First-principles data

- ordered Cd0.75Zn0.25S (#6): HSE06@PBE computed Eg (direct) 2.227 eV
- AuGaSeTe (Cc): HSE06 (remark: doubtful: the gap is so narrow that the bands may be crossed or inverted) computed Eg (direct) 0.106 eV
- Na2KS3 (Amm2), +0.75% uniaxial strain along [100]: HSE06@PBE computed Eg (direct) 2.705 eV
- Sr2H3I (#164): GW (G0W0@PBE) computed Eg (direct) 4.158 eV
- chalcopyrite copper aluminum disulfide: TASK computed Eg (direct) 2.697 eV; vs measured: band gap = 3.5 eV (chalcopyrite, direct)
- cadmium telluride (CdTe) (#180): PBE+D3 (remark: doubtful: the gap is so narrow that the bands may be crossed or inverted) computed Eg (direct) 0.260 eV; vs measured: CdTe (F-43m): band gap = 1.44 eV (298 K)
- Cs2AgBiCl6 (Fm-3m), at 4 GPa: PBEsol computed Eg (direct) 2.665 eV
- H2Sb2HfO6 (#164): HSE06 computed Eg (direct) 4.791 eV
- WSrBa2O6 (#148): HSE06@PBE computed Eg (direct) 4.842 eV
- CdBa2B6O12 (#148), strained +1.5% in shear between [1-100] and [0001]: HSE06@PBE computed Eg (direct) 6.378 eV
- Al2GaInN4 (#111): PW91 computed Eg (direct) 1.946 eV
- titanium orthosilicate (TiSiO4) (#216): WC computed Eg (direct) 4.326 eV
- Hf2GeTiO8 (#6), with the lattice vectors of Hf2ZrTiO8: HSE06 computed Eg (direct) 4.733 eV
- tetragonal Ruddlesden-Popper Hf2Sr3O7 (#139): PBEsol computed Eg (direct) 3.779 eV
- B3 aluminum phosphide: GLLB-SC computed Eg (direct) 4.795 eV; vs measured: smallest direct gap = 3.6 eV (298 K)
- Zn6Cd2S5Se3 (#156), (11-20)-plane biaxial strain: +1%: PBEsol computed Eg (direct) 0.646 eV